{"formula": "amorphous Al2O3 with 7.2 OH/nm²", "case": "reaction O-H* + MoO2Cl2 → O-MoO2Cl* + HCl at a full inhibitor layer of (dimethylamino)dimethyl(octyl)silane (bound by SiMe2(nOct)(NMe2) + H* → SiC10H23* + C2H7N; 2.7 per nm²), 1.11 nm² cell", "xc": "optB88-vdW//r2SCAN+rVV10", "remark": "not checked against measurements; an unconfirmed saddle; one patch of a glass that a learned potential made; the slab has a lower form", "transition-state energy (relative to the separated reactants) [eV]": 0.75, "activation barrier (from the adsorbed state) [eV]": 1.57}
{"formula": "clean TiN (100) facet", "case": "reaction [C7H5O2]* + MoCl5 → Cl* + [C7H5O2]MoCl4* at a full inhibitor layer of benzoic acid (bound by PhCOOH → C7H5O2* + ½ H2; 5.6 per nm²), 1.78 nm² cell", "xc": "optB88-vdW//r2SCAN+rVV10", "remark": "not checked against measurements; from a constrained structure, not a true saddle; its electronic state is in doubt", "transition-state energy (relative to the separated reactants) [eV]": 7.92}
{"formula": "bare (111) face of copper", "case": "HfCl4 adsorbed on a full inhibitor layer of octylphosphonic acid (bound by OctPO3H2 → PC8H18O3* + ½ H2; 5.4 per nm²), 1.48 nm² cell", "xc": "r2SCAN+rVV10", "shortest distance from the molecule's Hf to an inhibitor's H [Å]": 2.82, "height of the precursor's Hf above the undisturbed layer's top heavy atom [Å]": 3.2, "net Bader charge of the adsorbed molecule [e]": 0.00}
{"formula": "amorphous HfO2 with 6.7 OH/nm²", "case": "reaction OctPO3H2* → OctPO3H2 at a full inhibitor layer of octylphosphonic acid (bound by OctPO3H2 + OH* → PC8H17O3* + H* + H2O; 5.0 per nm²), 1.19 nm² cell", "xc": "ωB97M-V//r2SCAN+rVV10", "remark": "r2SCAN+rVV10 missed its lab check on layers' densities and losses; one patch of a glass that a learned potential made", "reaction energy (to the separated products) [eV]": 2.71}
{"formula": "H-capped silicon (100)-(2×1) surface, one H on each atom of the dimers", "case": "reaction C4H10O3P* + H2O → BuPO3H2 + OH* at a full inhibitor layer of butylphosphonic acid (bound by BuPO3H2 + H* → PC4H10O3* + H2; 5.1 per nm²), 1.18 nm² cell, gas at 10 Pa", "xc": "transition-state theory on r2SCAN+rVV10", "remark": "this method missed its lab check on layers' densities and losses", "Arrhenius activation energy of the reaction from the adsorbed state (250 °C) [eV]": 0.97, "log10 of the prefactor of the reaction from the adsorbed state in s⁻¹ (250 °C)": 11.9, "log10 of the rate constant of the reaction from the adsorbed state in s⁻¹ (250 °C)": 2.6, "log10 of the reverse rate constant in s⁻¹ (250 °C)": 0.7, "Arrhenius activation energy of desorption of the gaseous product (250 °C) [eV]": 1.28, "log10 of the prefactor of desorption of the gaseous product in s⁻¹ (250 °C)": 20.8}
{"formula": "amorphous SiO2 with 4.1 OH/nm²", "case": "reaction [C6H5O]* + MoO2Cl2 → Cl* + [C6H5O]MoO2Cl at a full inhibitor layer of phenol (bound by phenol + OH* → C6H5O* + H2O; 4.1 per nm²), less one molecule per cell,, 1.45 nm² cell", "xc": "r2SCAN+rVV10", "remark": "one patch of a glass that a learned potential made; the slab has a lower form", "reacting Mo-O distance at the transition state [Å]": 2.19, "reacting Cl-Si distance at the transition state [Å]": 2.58, "reacting Mo-Cl distance at the transition state [Å]": 2.53, "reacting O-Si distance at the transition state [Å]": 1.76}
{"formula": "bare (0001) face of ruthenium", "case": "reaction C8H18O3P* + H2O → OctPO3H2 + OH* at a full inhibitor layer of octylphosphonic acid (bound by OctPO3H2 → PC8H18O3* + ½ H2; 5.7 per nm²), 1.57 nm² cell", "xc": "r2SCAN+rVV10", "remark": "other bonds change too", "H-O distance at the transition state (a bond that the reaction forms) [Å]": 1.09, "O-H distance at the transition state (a bond that the reaction breaks) [Å]": 1.26, "O-Ru distance at the transition state (a bond that the reaction breaks, shortest of 3) [Å]": 2.11, "O-Ru distance at the transition state (a bond that the reaction breaks, longest of 3) [Å]": 2.95, "lower bound on the transition state's imaginary frequency [cm-1]": 73, "zero-point correction to the transition-state energy (relative to the separated reactants) [eV]": -0.06}
{"formula": "dimerized (100) face of Si0.5Ge0.5 (2×1 reconstruction, every dimer atom singly H-terminated)", "case": "reaction Ge-H* + SiCl4 → Ge-SiCl3* + HCl, 1.22 nm² cell, gas at 10 Pa", "xc": "transition-state theory on rev-vdW-DF2//r2SCAN+rVV10", "remark": "this method missed its lab check on sticking probabilities; one random arrangement of the alloy; other bonds change too; with estimated vibrations", "log10 of the net rate per site in s⁻¹, ignoring competing reactions (150 °C)": -16.2, "log10 of the net rate per site in s⁻¹, ignoring competing reactions (250 °C)": -13.0, "log10 of the net rate per site in s⁻¹, ignoring competing reactions (350 °C)": -10.8, "log10 of the net rate per site in s⁻¹, ignoring competing reactions (450 °C)": -9.2}